DFT results

| compound | symmetry | system | functional | remark | result | expt. |
|---|---|---|---|---|---|---|
| WReCo₂P₂ | Pmn2₁ | - | DFT (PBE) | - | near-Fermi-level density of states (DOS, window half-width ≈ 0.4 eV) 0.700 states/eV per atom | - |
| Ge2SiC | Cm | +3% uniaxial strain along [001] | r2SCAN meta-GGA | - | maximum first-shell bond length around silicon 2.477 Å; mean lateral strain ε_lat -0.673 % | - |
| MgZnGa₄O₈ | F-43m | (110)-plane biaxial strain: -2.4% | DFT (PBE) | - | electron effective mass m* 0.26 m_0 | - |
| Cu₂InGaO₄ | Pnnm | (100)-plane biaxial strain: +2% | DFT (PBE) | - | strain energy per atom 8.335 meV atom⁻¹; half-trace of the in-plane stress tensor (compression negative) 5.308 GPa | - |
| Ag₄TeO₅ | P-1 | - | SevenNet-l3i5 (machine-learned potential) | - | lowest optical phonon frequency at Γ (imaginary shown as negative) 12.70 cm-1 | - |
| BaSrMn2O5 | Pmc21 | spins alternating (010) planes | DFT (PBEsol) | - | net magnetization 0.00 Bohr magnetons per atom | - |
| WMoS₄ | P-3m1 | (0001) biaxial strain, ε∥ = -3%, ε⊥ = 0 | DFT-LDA | - | strain energy per atom 33.11 meV atom⁻¹; half-trace of the in-plane stress tensor (compression negative) -11.05 GPa | - |
| MgIn | P4/mmm | (110) biaxial strain, ε∥ = +2%, ε⊥ = 0 | PET-OMat-S (machine-learned potential) | doubtful: it relaxed to a cell whose proportions differ from the given one's by over 8%; without LO-TO splitting | highest optical phonon frequency at Γ 170 cm-1 | - |
| Al3P2As | Imm2 | - | r2SCAN meta-GGA | - | energy relative to the Pmn21 ordering -0.922 meV atom⁻¹ | - |
| Mg₃P₂ | Pn-3m | (111)-plane biaxial strain: +1.5% | DFT (PBE) | - | theoretical direct band gap 1.044 eV | unstrained Mg3P2 (Ia-3): band gap 1.6 eV (approximate value) |
| Zn3PBi | Pmmm | at 16 GPa | DFT-LDA | - | theoretical energy band gap 0.00 eV | - |
| Ba2NF | P-3m1 | - | DFT-LDA | - | theoretical direct band gap 1.564 eV | - |
| fluorite CaF₂ | - | (001) biaxial strain, ε∥ = +2%, ε⊥ = 0 | DFT (PBE) | - | low-frequency dielectric constant 9.7 | unstrained CaF2 (fluorite, Fm-3m): static permittivity 6.81 (at 1 MHz) |
| Fe₂HF | P-4m2 | under 6 GPa pressure | DFT (PBEsol) | - | net magnetization 1.37 Bohr magnetons per atom | - |
| InAuSb₂ | P3m1 | - | DFT (PBEsol) | - | lowest optical phonon frequency at Γ (imaginary shown as negative) 24.91 cm-1 | - |
| TaSiGe₂ | P3m1 | - | DFT (PBE) | - | atomic volume 23.5 Å^3/atom | - |